DFT results

## Gd2O2(SeO4) (space group I-42m)
r2SCAN results
largest spin moment within a sphere: 6.86 μB
mean spin splitting in the top 1 eV of filled states: 0.026 eV
mean spin splitting in the bottom 1 eV of empty states: 0.018 eV
best other order less best altermagnet: 0.0 meV per magnetic atom

## Ca<sub>3</sub>Cr<sub>2</sub>O<sub>7</sub> (space group I4/mmm)
r2SCAN+U results
largest spin moment within a sphere: 1.61 μB

## MgGaCrS<sub>4</sub> (space group Imma)
r2SCAN results
largest spin moment within a sphere: 2.76 μB
best other order less best altermagnet: -30 meV per magnetic atom

## NbMnRuAl (space group F-43m)
r2SCAN results
largest spin moment within a sphere: 3.43 μB

## Rb<sub>2</sub>CrCl<sub>5</sub>·H<sub>2</sub>O (space group Pnma)
r2SCAN+U results
largest spin moment within a sphere: 2.53 μB
best other order less best altermagnet: -0.4 meV per magnetic atom

## Sr<sub>3</sub>Co<sub>3</sub>N<sub>5</sub> (space group P-1)
r2SCAN results
largest spin moment within a sphere: 2.11 μB

## Sc<sub>2</sub>Cr<sub>4</sub>Si<sub>5</sub> (space group Ibam)
r2SCAN results
largest spin moment within a sphere: 1.81 μB
mean spin splitting in the top 1 eV of filled states: 0.034 eV
mean spin splitting in the bottom 1 eV of empty states: 0.044 eV
largest spin polarisation of a current: 8 %
best other order less best altermagnet: 3.0 meV per magnetic atom

## Cs<sub>2</sub>GdYO<sub>4</sub> (space group P-3m1)
r2SCAN results
largest spin moment within a sphere: 6.87 μB

## CsAgF5 (space group Immm)
r2SCAN results
largest spin moment within a sphere: 0.11 μB

## Sr<sub>2</sub>CoZrO<sub>6</sub> (space group Fm-3m)
r2SCAN+U results
largest spin moment within a sphere: 0.97 μB

## GdTa<sub>3</sub>O<sub>9</sub> (space group Pnma)
r2SCAN results
largest spin moment within a sphere: 6.89 μB
best other order less best altermagnet: -0.1 meV per magnetic atom

## Ba<sub>2</sub>LaWO<sub>6</sub> (space group C2/m)
r2SCAN+U results
largest spin moment within a sphere: 0.42 μB

## NiPtCl<sub>6</sub> (space group P-31c)
r2SCAN+U+rVV10 results
largest spin moment within a sphere: 1.67 μB

## NiFeS<sub>4</sub> (space group P2<sub>1</sub>/c)
r2SCAN results
largest spin moment within a sphere: 1.23 μB
mean spin splitting in the top 1 eV of filled states: 0.056 eV
mean spin splitting in the bottom 1 eV of empty states: 0.047 eV
best other order less best altermagnet: 33 meV per magnetic atom

## FrFeI3 (space group C2/c)
r2SCAN+U+rVV10 results
largest spin moment within a sphere: 3.64 μB
best other order less best altermagnet: -2.6 meV per magnetic atom

## AgRuO<sub>3</sub> (space group R-3c)
r2SCAN results
largest spin moment within a sphere: 1.35 μB
best other order less best altermagnet: -98 meV per magnetic atom

## Y<sub>3</sub>RuO<sub>7</sub> (space group Amm2)
r2SCAN results
largest spin moment within a sphere: 1.52 μB
mean spin splitting in the top 1 eV of filled states: 0.016 eV
mean spin splitting in the bottom 1 eV of empty states: 0.007 eV
best other order less best altermagnet: -0.5 meV per magnetic atom

## Ti<sub>2</sub>Fe<sub>2</sub>IrPtGa<sub>2</sub> (space group P-4m2)
r2SCAN results
largest spin moment within a sphere: 2.15 μB

## Ni<sub>2</sub>Te<sub>3</sub>O<sub>8</sub> (space group C2/c)
r2SCAN+U results
largest spin moment within a sphere: 1.70 μB
best other order less best altermagnet: -4.9 meV per magnetic atom

## Nb<sub>2</sub>Mn<sub>3</sub>Si (space group P6<sub>3</sub>/mmc)
r2SCAN results
largest spin moment within a sphere: 2.11 μB
best other order less best altermagnet: -3.3 meV per magnetic atom

## MnAu<sub>5</sub>Bi (space group P4/mmm)
r2SCAN results
largest spin moment within a sphere: 4.37 μB

## RbAmO<sub>2</sub>(CO<sub>3</sub>) (space group P6<sub>3</sub>/mmc)
r2SCAN results
largest spin moment within a sphere: 3.43 μB

## CuCd<sub>2</sub>(PO<sub>4</sub>)<sub>2</sub> (space group P-1)
r2SCAN+U results
largest spin moment within a sphere: 0.72 μB

## Sr2MnCu3As4 (space group P-4m2)
r2SCAN results
largest spin moment within a sphere: 3.97 μB

## Ca<sub>2</sub>FeSn<sub>2</sub> (space group C2/m)
r2SCAN results
largest spin moment within a sphere: 2.97 μB

## EuY3(PO4)4 (space group Cm)
r2SCAN results
largest spin moment within a sphere: 5.92 μB

## VMn2Ru3 (space group P4/mmm)
r2SCAN results
largest spin moment within a sphere: 3.56 μB

## Rb<sub>2</sub>TcI<sub>2</sub>Cl<sub>4</sub> (space group I4/mmm)
r2SCAN+rVV10 results
largest spin moment within a sphere: 2.07 μB

## Tl3In3USe8 (space group R-3m, rhombohedral)
r2SCAN+rVV10 results
largest spin moment within a sphere: 1.99 μB

## FrIrTeO<sub>6</sub> (space group Imma)
r2SCAN results
largest spin moment within a sphere: 0.66 μB
best other order less best altermagnet: -2.2 meV per magnetic atom

## Ti<sub>4</sub>V<sub>2</sub>N<sub>3</sub>S<sub>3</sub> (space group C2/c)
r2SCAN results
largest spin moment within a sphere: 1.25 μB
best other order less best altermagnet: -49 meV per magnetic atom

## ZrFeC (space group P-62m)
r2SCAN results
largest spin moment within a sphere: 1.71 μB